Simulation summary

GeSc2SeTe3 (space group Imm2, orthorhombic) (+4.5% biaxial strain in the (100) plane, other dimensions held) was studied in DFT-PBE, where its mean nearest-neighbour distance equals 2.780 Å, its min. Se–1NN distance equals 2.540 Å and its longest Se bond length in the first coordination shell equals 2.910 Å.

Within PBE+U, Li3V2SbO6 (space group C2/m, monoclinic) is found to have a largest local magnetic moment (spin contribution) of 2.630 μB.